Calculated properties

Compound & Space group & Case & Method & Remark & Near-Fermi-level density of states (DOS, window half-width ≈ 0.2 eV) [states/eV per atom] \\
\hline
Hf₂S & P6₃/mmc & -2.4% uniaxial strain along [1-100], other dimensions held & WC & doubtful & 0.510 \\